Computed values

| Formula | Space group | System | Method | Remark | Surface energy γ [J/m2] |
|---|---|---|---|---|---|
| Y₆AlSb₂ (101̄0) surface | P6̄2m | 7.1 Å film | HSEsol | doubtful: it includes the strain energy of another functional's geometry | 1.0 |